According to r²SCAN+rVV10, a short-circuited TaN(111)/Al0.67Sc0.33N(0001)/TaN(111) capacitor with a wurtzite film and Ta-terminated electrodes (8 cation planes thick, ordered alloy with zigzag chains of the rarer cation, rock-salt TaN strained to fit the film, abrupt single-domain model, polarized from bottom to top, with one N vacancy in the outermost layer at the top interface, one per 55 Å², neutral cell, planes counted from the interface that the polarization points away from) (remark: not checked against measurements; the electrode is strained by up to 5.4%; an electrode reconstructed) has a defect-induced band shift relative to the Fermi level in cation plane 7 of -0.11 eV and a defect-induced band shift relative to the Fermi level in cation plane 8 of -0.19 eV.